Q: What does r2SCAN+rVV10 give for an NbOI2-type monolayer of NbOFCl (F above, Cl below) (relaxed from a polar start) (remark: another form is lower than the polar one)?
A: The repeat distance along the metal-oxygen chains is 3.837 Å, the lattice constant along the halogen-bridged axis is 6.336 Å and the ΔdM–M, long minus short metal–metal distance across the halogen bridges is 0.696 Å.